Computed values

Formula, Symmetry, System, Method, Remark, Result, measured
KBaHgSb, F-43m, "(110) surface, 11.6 Å film", r2SCAN+rVV10, -, ionization energy 3.01 eV, -
EuPt2Si2, Fmmm, "neutral Eu-on-Pt antisite, 30-atom cell", hybrid DFT (HSE06), -, density of states within about 0.4 eV of the Fermi level 0.379 states/eV per atom; spin polarisation near the Fermi level 2.03 %; net spin moment of the cell 7.034 μB; largest spin moment on one atom 6.894 μB, -
GaIn2P2As(010), "Cm, monoclinic", 6.1 Å thin film, r2SCAN+D3(BJ)-ATM, -, ionization energy 5.32 eV, -
FeNi4, I4/m, -, MACE-MPA-0 (machine-learned potential), -, bulk modulus 202 GPa, -
PtIr4V5, "P4/mmm, tetragonal", -, SevenNet-l3i5 (machine-learned potential), -, elastic constant C44 138.0 GPa; Poisson's ratio (Hill average) 0.336; longitudinal speed of sound in a polycrystal 5.248 km/s; transverse speed of sound in a polycrystal 2.606 km/s; elastic Debye temperature 360.8 K, -
Sc4TiIr5, P4/mmm, "(110) surface, 4.4 Å film", DFT (LDA), -, work function 3.87 eV, -
HgCu2GeS2Se2(110), "Fmm2, orthorhombic", 5.6 Å thin film, DFT-PBEsol, -, electron affinity 4.92 eV, -
ZrNbW4, F-43m, "Hf substituting for Zr, 1 in 4", MS1, doubtful: it includes the strain energy of another functional's geometry, substitution energy -0.05 eV, -
Sn2InMg9, "P4/mmm, tetragonal", "Tl substitutional on In, sublattice concentration 1/4", DFT-PBEsol, -, density of states within about 0.4 eV of the Fermi level 0.390 states/eV per atom, -
CuNi2Mn(100), "I4/mmm, tetragonal", 3.6 Å thin film, hybrid DFT (HSE06), -, density of states within about 0.2 eV of the Fermi level 0.236 states/eV per atom; spin polarisation near the Fermi level -1.78 %; largest spin moment on one atom 4.274 μB, -
Ga7P4As2Sb, Cm, "neutral Ga vacancy (site 7 of 7), 42-atom cell", DFT (r2SCAN), "doubtful: the moment doesn't fit the electron count, so bands are partly filled on this k-mesh", net spin moment of the cell 1.627 μB; largest spin moment on one atom 0.260 μB, -
VRu3, -, "(111) film, about 9 Å thick, with Ni for the outermost Ru", MS-B86bl, -, work function 4.44 eV, -
Ga3InP2As2, "Pmm2, orthorhombic", "Sn substitutional on In (next to 2 As and 2 P), sublattice concentration 1/4", hybrid DFT (HSE06), doubtful: it includes the strain energy of another functional's geometry, substitution energy 1.67 eV, -
cadmium diarsenide (CdAs2), "I4_122, tetragonal", -, hybrid DFT (HSE06), -, theoretical widest gap near the Fermi level 0.952 eV; theoretical gap between filled and empty levels 0.952 eV, band gap 1.0 eV (tetragonal)
SnGe2(110), "Cmcm, orthorhombic", "d_slab = 8.2 Å, hydrogen termination", r2SCAN+SOC, -, ionization energy 4.70 eV, -
Ga5Ti2, "P4/mbm, tetragonal", -, DFT-PBEsol, -, theoretical band gap 0.00 eV, -